- single In adatom on monolayer MoTe2: r2SCAN+rVV10 shortest adatom–Te bond length at the saddle point of the hop with the lowest activation energy 3.10 Å, h_TS of the easiest hop (zero at the clean surface's outermost atom) 2.45 Å, Bader charge at the saddle point of the lowest-barrier hop 0.55 e, abs(μ_spin) on the adatom (Hirshfeld, easiest-hop saddle) 0.05 μ_B